Simulation summary

SrIrTeO₆ (No. 149), (101̄0) face, top layer Te, then 2 O and, on the other side, top layer SrO₂, then Ir; r²SCAN; mean specific surface energy 1.00 J/m^2; mean tensile surface stress averaged over in-plane directions 0.6 N/m